Computed values

When a substitutional Mg atom in diamond-cubic germanium (Fd-3m) (at the measured lattice, charge -1, spin 1/2, about Cs symmetry, nucleus: Ge with 4 Ge at 2.45 Å, 3.89 Å from the atom with the most spin) is calculated with DD-PBE0 on HSE06 geometries (remark: not fully relaxed; probably depends on the cell's size; sensitive to the k-mesh), the net spin on the atom (in its Voronoi cell) is 0.024 electrons.
When interstitial N next to a vacancy of Nb in Nb (Im-3m) is calculated with r²SCAN, the relaxation volume (216-site supercell) is -3.3 Å³, the distance from the defect atom to the nearest Nb atom is 2.12 Å, the distance from the N defect atom to the center of the vacant site is 1.64 Å and the Bader charge of the N defect atom is -1.65 e.
When a pair made of a C self-interstitial and a S-for-C substitution in 4H-silicon carbide (4H polytype, charge +1, spin 1/2, on the hexagonal site of C, about C1 symmetry, nucleus: C with 4 Si at 1.86 to 1.89 Å, 2.91 Å from the atom with the most spin) is calculated with r²SCAN on HSE06 geometries, the net spin on the atom (in its Voronoi cell) is 0.026 electrons.
When the reaction Si-C + HBr → Si-Br + H-C of one molecule with one Si-C bond in H-free a-SiO_xC_y with 9 at.% C (cell composition Si42C10O64) (at one 1.89 Å bond picked as typical, with the attacked Si bonded to 2 O and 2 C, and the leaving C to 4 Si at angles of 82°, 112° and 120° to the bond) is calculated with transition-state theory on r²SCAN+rVV10 (remark: not checked against measurements; the glass is a bond-switching model; no tunnelling or back reaction), the log10 of the prefactor in s⁻¹ (including the zero-point term, 25 °C) is 12.6, the log10 of the rate constant in s⁻¹ (once the molecule is beside the bond, 400 °C) is -13.2, the log10 of the rate per bond in s⁻¹ (in equilibrium with the gas at 1 bar, 400 °C) is -16.7, the log10 of the prefactor in s⁻¹ (including the zero-point term, 400 °C) is 12.0, the log10 of the rate constant in s⁻¹ (once the molecule is beside the bond, 900 °C) is -2.6 and the log10 of the rate per bond in s⁻¹ (in equilibrium with the gas at 1 bar, 900 °C) is -7.1.
When a Br atom (bonded to 3 Mo of the surface; one of 3 alike) of reacted SiBr4 (split into BrSi (on Mo) and 3 × Br (on Mo)) on uncovered (110) face of molybdenum (coverage 0.89 per nm²) is calculated with r²SCAN ΔSCF on r²SCAN+rVV10 geometries (remark: its lab check passed, but had no case like this; other products may be lower), the core-level Br 3d5/2 binding energy (from the Fermi level, calibrated to one measured line) is 69.65 eV.
When a pair made of the H interstitial and a Nb-for-Hf substitution in monoclinic hafnium oxide (net spin 0 μB at charge +2 and 1 μB at charge +1, in a metastable form at charge +1) is calculated with DD-r²SCAN (remark: the pair isn't bound at some charges; such values missed their lab check), the emission width at 0 K (electron capture at charge +2) is 0.59 eV.
We ran HISS on zinc on the hafnium site near the interface of a-HfO2 on a-InGa3Zn2O8 (1.0 Å into the amorphous HfO2 from interface 1, at a site bonded to 5 O) (remark: one site in one model; involves a charge at which the stack's own anions bond to each other; not converged with the cell's size; the same calculation in HSE06 missed its lab check) and found that its effective correlation energy U (charge -1) is -1.34 eV.
When randomly placed V atoms on Ni sites in NiSi (Pnma) (12.0 per 100 lattice sites, or 24% of the Ni sites, begun with parallel moments) is calculated with GGA-PBEsol (remark: a cell changed shape, which a film might not allow), the density of states at the Fermi level is 0.49 states/(eV atom).
We ran r²SCAN with HSE06 band edges on Ba on Al's site in luzonite Ga3AlAs4 (P-43m) (an ordered alloy) (remark: this method missed its lab check) and found that its highest stable charge is 1 e and its lowest stable charge is -1 e.
When *HfF3 → *HfF2 + *F on the Hf/N-terminated HfN(100) facet is calculated with harmonic transition-state theory on rev-vdW-DF2 (remark: this method missed its lab check on barriers), the log10 of the forward rate constant in s⁻¹ (200 °C) is 1.4, the log10 of the forward rate constant in s⁻¹ (300 °C) is 3.3, the log10 of the forward rate constant in s⁻¹ (400 °C) is 4.6 and the log10 of the backward rate constant in s⁻¹ (300 °C, per site at unit coverages) is 5.4.
We ran rev-vdW-DF2 with HSE06 band edges on Gd on In's site in InAl3P4 (P-43m) (an ordered alloy, with the pure elements as reservoirs) (remark: the guest's 4f shell is frozen; not checked against measurements) and found that its formation energy with Fermi level in mid gap is -0.60 eV and its most stable charge with Fermi level in mid gap is 0.00 e.
We ran r²SCAN+rVV10 on polar orthorhombic (Pca21) HfO2 with Gd on 6.25% of the cation sites and compensating vacancies on 1.56% of the O sites (clamped to the polar phase's (001) plane at -1% biaxial strain, in its own lowest orientation, one quasi-random Hf30Gd2O63 cell) and found that its effective coordination number of Gd is 6.4, its mean bond length of Gd is 2.282 Å, its effective coordination number of Hf is 6.7, its mean bond length of Hf is 2.122 Å, its effective coordination number of O is 3.4 and its mean bond length of O is 2.126 Å.